First-principles data

Br$_3$O$_3$S$_2$ in P1 | r2SCAN+D4 | calculated bandgap energy: 2.34 eV